First-principles data

clean RuAl(110) surface, ordered monolayer of the phosphonic acid C18H39O3P (R-PO(OH)2 → RPO3H* + ½ H2, R = octadecyl), coverage 3.99 molecules nm⁻², 1 per surface cell / BEEF-vdW on rev-vdW-DF2 geometries (remark: not checked against measurements; r2SCAN+rVV10's magnetism here may be an artefact) / SAM formation energy per molecule vs the unfunctionalized surface and gas-phase precursor (negative if exothermic) -2.61 eV / work function of the bare surface 4.90 eV
bare (111)-oriented iridium surface, ordered monolayer of the thiol C6H5F9S (R-SH → RS* + ½ H2, R = 1H,1H,2H,2H-perfluorohexyl), coverage 2.62 molecules nm⁻², 1 per surface cell / rev-vdW-DF2 (remark: not checked against measurements; a thicker slab probably binds a little more strongly) / SAM formation energy per molecule vs the unfunctionalized surface and gas-phase precursor (negative if exothermic) -2.24 eV / areal reaction energy ΔE/A (uncoated surface and gas as reference, ΔE < 0 favorable) -5.9 eV/nm²
clean RuO2(110) surface, ordered monolayer of the thiol C18H38S (R-SH → RS* + H*, R = octadecyl, H* on a surface anion), coverage 2.55 molecules nm⁻², 1 per surface cell / rev-vdW-DF2 (remark: not checked against measurements; r2SCAN+rVV10's magnetism here may be an artefact; without spin, though the layer may be magnetic) / SAM formation energy per molecule vs the unfunctionalized surface and gas-phase precursor (negative if exothermic) -3.74 eV / areal reaction energy ΔE/A (uncoated surface and gas as reference, ΔE < 0 favorable) -9.5 eV/nm²
bare (111)-oriented silver surface, ordered monolayer of the alkyne C14H26 (R-C≡CH → RCC* + ½ H2, R = dodecyl), coverage 4.63 molecules nm⁻², 1 per surface cell / BEEF-vdW on rev-vdW-DF2 geometries (remark: not checked against measurements) / SAM formation energy per molecule vs the unfunctionalized surface and gas-phase precursor (negative if exothermic) -0.41 eV / work function of the bare surface 4.65 eV